Computed values

- anatase TiO2 with 1 Sn for Ti in 8 formula units, (001) film at 0% biaxial strain, space group P-42m, the ideal anatase cell's axes a ≤ b: PBEsol on r²SCAN+rVV10 geometries (remark: not checked against measurements) mean Born effective charge of Ti along a 6.35 e, mean Born effective charge of Ti along b 6.35 e, mean Born effective charge of Ti along c 5.52 e, mean Born effective charge of Sn along a 4.74 e, mean Born effective charge of Sn along b 4.74 e, mean Born effective charge of Sn along c 4.82 e
- TiO2 anatase, epitaxial (112) film at -1% misfit strain, C2/c symmetry, axes referred to the undistorted anatase cell, a ≤ b: PBEsol on r²SCAN+rVV10 geometries (remark: not checked against measurements) mean Born effective charge of Ti along a 6.57 e, mean Born effective charge of Ti along b 6.57 e, mean Born effective charge of Ti along c 5.72 e, mean Born effective charge of O along a -3.28 e, mean Born effective charge of O along b -3.28 e, mean Born effective charge of O along c -2.86 e
- TiO2:Al,Sb (rutile, 1 Al_Ti + 1 Sb_Ti in 16 f.u.), lowest arrangement found, stress-free, space group Fmm2, the ideal rutile cell's axes a ≤ b: PBEsol on r²SCAN+rVV10 geometries (remark: not checked against measurements) mean Born effective charge of Ti along a 6.02 e, mean Born effective charge of Ti along b 6.02 e, mean Born effective charge of Ti along c 7.47 e, mean Born effective charge of Sb along a 5.89 e, mean Born effective charge of Sb along b 5.89 e, mean Born effective charge of Sb along c 5.37 e
- perovskite SrTiO3 with 1 Ba for Sr in 4 formula units, (110) film clamped to the lattice of SrRuO3, space group Pm, pseudocubic axes a ≤ b: PBEsol on r²SCAN+rVV10 geometries (remark: not checked against measurements; functionals give different space groups; for one orientation of the dopants) mean Born effective charge of Ti along a 6.89 e, mean Born effective charge of Ti along b 6.89 e, mean Born effective charge of Ti along c 7.14 e, mean Born effective charge of O along a -3.17 e, mean Born effective charge of O along b -3.17 e, mean Born effective charge of O along c -3.25 e
- perovskite SrTiO3 with 1 Zn for Sr in 8 formula units, stress-free, space group Amm2, pseudocubic axes a ≤ b ≤ c: PBEsol on r²SCAN+rVV10 geometries (remark: not checked against measurements) mean Born effective charge of Ti along a 7.01 e, mean Born effective charge of Ti along b 6.21 e, mean Born effective charge of Ti along c 6.21 e, mean Born effective charge of O along a -3.16 e, mean Born effective charge of O along b -2.92 e, mean Born effective charge of O along c -2.92 e
- rutile TiO2 supercell (8 formula units) with 1 W substituting for Ti and 2 N for O, most stable configuration found, cell and ions fully relaxed, Cm symmetry, ideal rutile axes (a ≤ b): PBEsol on r²SCAN+rVV10 geometries (remark: not checked against measurements) mean Born effective charge of Ti along a 6.25 e, mean Born effective charge of Ti along b 6.25 e, mean Born effective charge of Ti along c 7.52 e, mean Born effective charge of W along a 6.98 e, mean Born effective charge of W along b 6.98 e, mean Born effective charge of W along c 7.24 e
- perovskite SrTiO3 with 1 Hf for Ti in 4 formula units, (110) film clamped to the lattice of SrRuO3, space group P1, pseudocubic axes a ≤ b: PBEsol on r²SCAN+rVV10 geometries (remark: not checked against measurements; for one orientation of the dopants) mean Born effective charge of Ti along a 6.60 e, mean Born effective charge of Ti along b 6.64 e, mean Born effective charge of Ti along c 6.71 e, mean Born effective charge of O along a -3.03 e, mean Born effective charge of O along b -3.04 e, mean Born effective charge of O along c -3.08 e
- anatase TiO2 with 1 Al for Ti and 1 V for Ti in 8 formula units, lowest arrangement found, stress-free, space group P2, the ideal anatase cell's axes a ≤ b: PBEsol on r²SCAN+rVV10 geometries (remark: not checked against measurements) mean Born effective charge of Ti along a 6.45 e, mean Born effective charge of Ti along b 6.45 e, mean Born effective charge of Ti along c 5.71 e, mean Born effective charge of Al along a 4.25 e, mean Born effective charge of Al along b 4.25 e, mean Born effective charge of Al along c 3.20 e
- rutile TiO2–ZrO2 with (110) superlattice ordering, 2/1 cation-plane stacking, stress-free, P-1 symmetry, parent rutile axes (a ≤ b): PBEsol on r²SCAN+rVV10 geometries (remark: not checked against measurements; the rutile cell can't hold a distortion that may lower it) mean Born effective charge of Ti along a 5.32 e, mean Born effective charge of Ti along b 5.19 e, mean Born effective charge of Ti along c 6.91 e, mean Born effective charge of Zr along a 6.00 e, mean Born effective charge of Zr along b 6.13 e, mean Born effective charge of Zr along c 6.41 e
- anatase (TiO2)_8 containing 1 substitutional Si at Ti positions, (101) film at -2% biaxial strain, space group Cm, the ideal anatase cell's axes: PBEsol on r²SCAN+rVV10 geometries (remark: not checked against measurements) mean Born effective charge of Ti along a 6.07 e, mean Born effective charge of Ti along b 6.37 e, mean Born effective charge of Ti along c 5.48 e, mean Born effective charge of Si along a 4.82 e, mean Born effective charge of Si along b 4.90 e, mean Born effective charge of Si along c 4.36 e
- rutile TiO2 with 1 Zn for Ti and 1 O vacancy in 16 formula units, lowest arrangement found, stress-free, space group Cm, the ideal rutile cell's axes a ≤ b: PBEsol on r²SCAN+rVV10 geometries (remark: not checked against measurements) mean Born effective charge of Ti along a 5.87 e, mean Born effective charge of Ti along b 5.87 e, mean Born effective charge of Ti along c 7.20 e, mean Born effective charge of Zn along a 2.52 e, mean Born effective charge of Zn along b 2.52 e, mean Born effective charge of Zn along c 2.39 e
- perovskite-type CaTiO3 in which lanthanum replaces 2 of the calcium atoms and aluminum replaces 2 of the titanium atoms in 8 formula units, P1, one SQS, σij = 0, pseudocubic frame with a ≤ b ≤ c: PBEsol on r²SCAN+rVV10 geometries (remark: not checked against measurements) mean Born effective charge of Ti along a 6.24 e, mean Born effective charge of Ti along b 6.23 e, mean Born effective charge of Ti along c 6.63 e, mean Born effective charge of Al along a 3.85 e, mean Born effective charge of Al along b 3.84 e, mean Born effective charge of Al along c 2.97 e
- rutile TiO2 with 2 In for Ti and 2 F for O in 8 formula units, lowest arrangement found, stress-free, space group Amm2, the ideal rutile cell's axes a ≤ b: PBEsol on r²SCAN+rVV10 geometries (remark: not checked against measurements) mean Born effective charge of Ti along a 5.80 e, mean Born effective charge of Ti along b 5.80 e, mean Born effective charge of Ti along c 6.37 e, mean Born effective charge of In along a 3.76 e, mean Born effective charge of In along b 3.76 e, mean Born effective charge of In along c 3.73 e
- perovskite-type SrTiO3 in which hafnium replaces 1 of the titanium atoms in 4 formula units, (001) thin film with in-plane lattice fixed to that of SrMoO3, P1 symmetry, pseudocubic notation with a ≤ b: PBEsol on r²SCAN+rVV10 geometries (remark: not checked against measurements; for one orientation of the dopants) mean Born effective charge of Ti along a 6.41 e, mean Born effective charge of Ti along b 6.42 e, mean Born effective charge of Ti along c 6.37 e, mean Born effective charge of O along a -2.98 e, mean Born effective charge of O along b -2.98 e, mean Born effective charge of O along c -2.99 e
- rutile TiO2–SnO2 with (110) superlattice ordering, 2/1 cation-plane stacking, stress-free, P2/m symmetry, parent rutile axes (a ≤ b): PBEsol on r²SCAN+rVV10 geometries (remark: not checked against measurements; the rutile cell can't hold a distortion that may lower it) mean Born effective charge of Ti along a 5.25 e, mean Born effective charge of Ti along b 5.10 e, mean Born effective charge of Ti along c 7.32 e, mean Born effective charge of Sn along a 4.83 e, mean Born effective charge of Sn along b 4.90 e, mean Born effective charge of Sn along c 4.36 e
- anatase cell of 8 TiO2 units with indium replacing 2 of the titanium atoms and 2 H in the interstices, lowest-energy configuration found, zero stress, space group P1, axes of the ideal anatase cell with a ≤ b: PBEsol on r²SCAN+rVV10 geometries (remark: not checked against measurements) mean Born effective charge of Ti along a 5.82 e, mean Born effective charge of Ti along b 6.13 e, mean Born effective charge of Ti along c 4.96 e, mean Born effective charge of In along a 3.75 e, mean Born effective charge of In along b 3.49 e, mean Born effective charge of In along c 3.93 e
- anatase TiO2 with 1 Ba for Ti and 2 F for O in 16 formula units, lowest arrangement found, stress-free, space group P-4m2, the ideal anatase cell's axes a ≤ b: PBEsol on r²SCAN+rVV10 geometries (remark: not checked against measurements) mean Born effective charge of Ti along a 6.30 e, mean Born effective charge of Ti along b 6.30 e, mean Born effective charge of Ti along c 5.61 e, mean Born effective charge of Ba along a 2.70 e, mean Born effective charge of Ba along b 2.70 e, mean Born effective charge of Ba along c 3.21 e
- TiO2 (anatase, 8 f.u.) with 4 of the Ti sites occupied by Ga and 2 of the O sites vacant, lowest-energy configuration found, zero stress, space group P1, axes of the ideal anatase cell with a ≤ b: PBEsol on r²SCAN+rVV10 geometries (remark: not checked against measurements; the anatase cell is probably only metastable; the anatase cell is partly reconstructed) mean Born effective charge of Ti along a 4.53 e, mean Born effective charge of Ti along b 5.10 e, mean Born effective charge of Ti along c 5.62 e, mean Born effective charge of Ga along a 3.44 e, mean Born effective charge of Ga along b 3.31 e, mean Born effective charge of Ga along c 3.31 e